HfTiSe2Te2 (space group P3m1), -2% biaxial strain in the (0001) plane by LDA => volume 23.5 Å3/atom
rhombohedral BeZnS₂ (space group R3m), (0001) biaxial strain, ε = +0.8% by DD-RSH-CAM => theoretical energy gap 4.49 eV
tetragonal AgCu (space group P4/mmm) by EAM (force field) => Hill shear modulus 33.63 GPa, Young's modulus (Voigt–Reuss–Hill average) 92.07 GPa, elastic stiffness constant C11 175.4 GPa, elastic stiffness constant C12 75.95 GPa, elastic stiffness constant C13 107.7 GPa, elastic stiffness constant C33 124.8 GPa
tetragonal Ir₂PtNi (space group I4̄m2), (001) biaxial strain, ε = -0.75% by PBEsol+DMFT => maximum long-time d-shell magnetic moment in the paramagnetic phase 0.199 Bohr magnetons, highest instantaneous on-site magnetic moment of the d electrons 1.055 Bohr magnetons, quasiparticle mass enhancement 1.267